{"formula": "Zr-Hf-Co compound ZrHf4Co", "sg": "P4/mmm", "case": "ε_[001] = -2.4%, uniaxial", "xc": "r2SCAN", "remark": "doubtful", "energy difference ΔE with respect to the unstrained lattice [meV/atom]": 2.483}
{"formula": "4H-Ge", "case": "applied [11-20]–[1-100] shear of +4.5%", "xc": "PBEsol", "energy difference ΔE with respect to the unstrained lattice [meV/atom]": 7.025, "shear component of the stress tensor [GPa]": 2.149}
{"formula": "BaGa2B2O7", "sg": "Cmcm", "case": "under biaxial strain of -4.5% in the (001) plane, other dimensions fixed", "xc": "PBEsol", "energy difference ΔE with respect to the unstrained lattice [meV/atom]": 45.11, "average of the two in-plane principal stresses (tension taken as positive) [GPa]": -13.93}
{"formula": "lanthanum tin bromide La2SnBr2", "sg": "R-3m", "case": "+1% (0001) biaxial strain", "xc": "rVV10", "energy difference ΔE with respect to the unstrained lattice [meV/atom]": 1.324, "average of the two in-plane principal stresses (tension taken as positive) [GPa]": 0.587}
{"formula": "tin platinum sulfide Sn2PtS6", "sg": "C2/m", "case": "-1% (001) biaxial strain", "xc": "optPBE-vdW", "energy difference ΔE with respect to the unstrained lattice [meV/atom]": 1.194, "average of the two in-plane principal stresses (tension taken as positive) [GPa]": -0.776}
{"formula": "Rb-Pb-Bi compound RbPbBi", "sg": "P63mc", "case": "+2% (11-20) biaxial strain", "xc": "r2SCAN", "energy difference ΔE with respect to the unstrained lattice [meV/atom]": 3.360, "average of the two in-plane principal stresses (tension taken as positive) [GPa]": 0.631}
{"formula": "magnesium niobium oxide Mg3Nb6O11", "sg": "P-3m1", "case": "under biaxial strain of -2.25% in the (0001) plane, other dimensions fixed", "xc": "MACE-MPA-0 (machine-learned potential)", "energy difference ΔE with respect to the unstrained lattice [meV/atom]": 14.29, "average of the two in-plane principal stresses (tension taken as positive) [GPa]": -8.909}
{"formula": "GeSb2Te4", "sg": "R-3m", "case": "+3% biaxial strain in the (0001) plane", "xc": "PBEsol", "remark": "doubtful", "energy difference ΔE with respect to the unstrained lattice [meV/atom]": 8.067}
{"formula": "Sb2SSeTe", "sg": "C2/m", "case": "under biaxial strain of -3% in the (100) plane, other dimensions fixed", "xc": "vdW-DF2", "energy difference ΔE with respect to the unstrained lattice [meV/atom]": 17.24, "average of the two in-plane principal stresses (tension taken as positive) [GPa]": -2.984}
{"formula": "GaB3N2P2", "case": "two-dimensional structure, ε_yy = +2%, other strain components zero, y in-plane and ⊥ shortest lattice vector", "xc": "PET-OMat-S (machine-learned potential)", "energy difference ΔE with respect to the unstrained lattice [meV/atom]": 4.706, "2D uniaxial stress σ (positive in tension) [N/m]": 3.619}
{"formula": "Fe2CrCSn", "sg": "P4/mmm", "case": "+2% biaxial strain in the (001) plane", "xc": "MACE-MPA-0 (machine-learned potential)", "energy difference ΔE with respect to the unstrained lattice [meV/atom]": 10.63, "average of the two in-plane principal stresses (tension taken as positive) [GPa]": 6.748}
{"formula": "Ti-Ir-Co compound Ti3IrCo2", "sg": "P-3m1", "case": "ε_[1-100] = +2%, uniaxial", "xc": "MACE-MPA-0 (machine-learned potential)", "energy difference ΔE with respect to the unstrained lattice [meV/atom]": 1.981, "uniaxial stress (+ tensile, − compressive) [GPa]": 2.241}
{"formula": "TaWS2Te2", "sg": "P3m1", "case": "under biaxial strain of -3.6% in the (0001) plane, other dimensions fixed", "xc": "rev-vdW-DF2", "energy difference ΔE with respect to the unstrained lattice [meV/atom]": 28.93, "average of the two in-plane principal stresses (tension taken as positive) [GPa]": -6.270}
{"formula": "cesium rubidium platinum hydride CsRbPtH4", "sg": "I-4m2", "case": "ε_[100] = +1%, uniaxial", "xc": "PET-OMAD-S (machine-learned potential)", "energy difference ΔE with respect to the unstrained lattice [meV/atom]": 0.076, "uniaxial stress (+ tensile, − compressive) [GPa]": 0.114}
{"formula": "ordered Hg0.4Cd0.6Te", "sg": "R3m", "case": "+2% (11-20) biaxial strain", "xc": "BLYP+D3(BJ)", "energy difference ΔE with respect to the unstrained lattice [meV/atom]": 4.492, "average of the two in-plane principal stresses (tension taken as positive) [GPa]": 1.072}
{"formula": "In4NP2As", "sg": "Pm", "case": "-1% (100) biaxial strain", "xc": "SG4", "energy difference ΔE with respect to the unstrained lattice [meV/atom]": 2.193, "average of the two in-plane principal stresses (tension taken as positive) [GPa]": -1.468}
{"formula": "B6PBi3Sb2", "sg": "P3m1", "case": "+0.8% uniaxial strain along [1-100]", "xc": "vdW-DF2", "energy difference ΔE with respect to the unstrained lattice [meV/atom]": 0.525, "uniaxial stress (+ tensile, − compressive) [GPa]": 1.090}
{"formula": "cadmium gallium oxide Cd2Ga2O5", "sg": "R3m", "case": "applied [0001]–[11-20] shear of +5.4%", "xc": "PET-OMat-S (machine-learned potential)", "energy difference ΔE with respect to the unstrained lattice [meV/atom]": 3.096, "shear component of the stress tensor [GPa]": 1.297}
{"formula": "ordered Hg0.75Zn0.25Se", "sg": "Amm2", "case": "under biaxial strain of +1.5% in the (100) plane, other dimensions fixed", "xc": "SOGGA", "energy difference ΔE with respect to the unstrained lattice [meV/atom]": 4.408, "average of the two in-plane principal stresses (tension taken as positive) [GPa]": 1.769}
{"formula": "N-Nb2O5", "case": "under biaxial strain of -3.6% in the (001) plane, other dimensions fixed", "xc": "r2SCAN+rVV10", "energy difference ΔE with respect to the unstrained lattice [meV/atom]": 43.32, "average of the two in-plane principal stresses (tension taken as positive) [GPa]": -13.78}
{"formula": "ScGe2", "sg": "Cmcm", "case": "+1.12% shear strain between [100] and [001]", "xc": "PET-MAD-S 1.6 (machine-learned potential)", "energy difference ΔE with respect to the unstrained lattice [meV/atom]": 0.532, "shear component of the stress tensor [GPa]": 0.818}
{"formula": "Ga-Mg-Bi compound Ga2Mg5Bi", "sg": "I4/mmm", "case": "under biaxial strain of +1.6% in the (001) plane, other dimensions fixed", "xc": "PET-OMAD-S (machine-learned potential)", "energy difference ΔE with respect to the unstrained lattice [meV/atom]": 2.949, "average of the two in-plane principal stresses (tension taken as positive) [GPa]": 1.332}
{"formula": "ZnIn2GeO6", "sg": "R3", "case": "ε_[0001] = -1.6%, uniaxial", "xc": "MACE-MPA-0+D3(BJ) (machine-learned potential)", "energy difference ΔE with respect to the unstrained lattice [meV/atom]": 1.532, "uniaxial stress (+ tensile, − compressive) [GPa]": -2.688}
{"formula": "sodium strontium selenide Na2SrSe2", "sg": "P-3m1", "case": "-1% (11-20) biaxial strain", "xc": "PBEsol", "energy difference ΔE with respect to the unstrained lattice [meV/atom]": 1.369, "average of the two in-plane principal stresses (tension taken as positive) [GPa]": -0.640}